{"compound": "chromium(II) fluoride (CrF₂)", "space_group": "P2₁/c", "system": "+2.4% biaxial strain in the (100) plane", "method": "CHGNet 0.3.0+D3(BJ) (machine-learned potential)", "lowest Γ-point phonon frequency excluding acoustic modes (imaginary reported as negative) [cm-1]": 75.50}
{"compound": "PbSi₇C₈", "space_group": "P3m1", "system": "at 10 GPa", "method": "GGA-PBEsol", "lowest Γ-point phonon frequency excluding acoustic modes (imaginary reported as negative) [cm-1]": 56.39}
{"compound": "AgBr", "space_group": "F-43m", "system": "+1.5% biaxial strain in the (001) plane", "method": "GGA-PBE", "lowest Γ-point phonon frequency excluding acoustic modes (imaginary reported as negative) [cm-1]": 91.13}
{"compound": "BiVC2", "space_group": "P63mc", "system": "+1.2% biaxial strain in the (0001) plane", "method": "PBE+D3(BJ)", "lowest Γ-point phonon frequency excluding acoustic modes (imaginary reported as negative) [cm-1]": -25.66}
{"compound": "mercurous bromide (HgBr)", "space_group": "I4/mmm", "method": "LDA", "lowest Γ-point phonon frequency excluding acoustic modes (imaginary reported as negative) [cm-1]": 34.35}
{"compound": "Pt₆GeSb", "space_group": "I4mm", "method": "PET-OMAD-S (machine-learned potential)", "lowest Γ-point phonon frequency excluding acoustic modes (imaginary reported as negative) [cm-1]": 41.46}
{"compound": "B5AlN3Sb3", "space_group": "Pm", "method": "PET-OMAD-S (machine-learned potential)", "lowest Γ-point phonon frequency excluding acoustic modes (imaginary reported as negative) [cm-1]": 75.19}
{"compound": "Mn₂NiAuSb₂", "space_group": "R3m", "method": "PET-OMat-S (machine-learned potential)", "lowest Γ-point phonon frequency excluding acoustic modes (imaginary reported as negative) [cm-1]": 54.92}
{"compound": "Mn₂Au", "space_group": "I4/mmm", "method": "MACE-MPA-0 (machine-learned potential)", "remark": "not the ground state", "lowest Γ-point phonon frequency excluding acoustic modes (imaginary reported as negative) [cm-1]": 84.44}
{"compound": "B2 ScRu", "system": "+3% biaxial strain in the (111) plane", "method": "PET-OMAD-S (machine-learned potential)", "lowest Γ-point phonon frequency excluding acoustic modes (imaginary reported as negative) [cm-1]": 196.5}
{"compound": "fluorite-type CoSi2", "space_group": "Fm-3m", "method": "PET-MAD-S 1.6 (machine-learned potential)", "lowest Γ-point phonon frequency excluding acoustic modes (imaginary reported as negative) [cm-1]": 301.6}
{"compound": "Sc₂LuAlO₆", "space_group": "P6̄m2", "method": "SevenNet-0 (machine-learned potential)", "lowest Γ-point phonon frequency excluding acoustic modes (imaginary reported as negative) [cm-1]": -62.10}
{"compound": "PbSrZr₂O₆", "space_group": "Amm2", "method": "MACE-MPA-0 (machine-learned potential)", "lowest Γ-point phonon frequency excluding acoustic modes (imaginary reported as negative) [cm-1]": -48.78}
{"compound": "cobalt chloride (CoCl₂)", "system": "sheet, +1.5% uniaxial strain along a shortest lattice vector", "method": "r²SCAN", "lowest Γ-point phonon frequency excluding acoustic modes (imaginary reported as negative) [cm-1]": 156.7}
{"compound": "Rb4TiPtH12", "space_group": "P-3m1", "method": "PET-MAD-S 1.6+D3(BJ) (machine-learned potential)", "lowest Γ-point phonon frequency excluding acoustic modes (imaginary reported as negative) [cm-1]": 50.59}
{"compound": "CaCl2-type CaBr2", "space_group": "Pnnm", "method": "PBE+D3(BJ)", "lowest Γ-point phonon frequency excluding acoustic modes (imaginary reported as negative) [cm-1]": 46.22, "mean high-frequency relative permittivity": 3.267, "polarization-averaged long-wavelength refractive index": 1.807}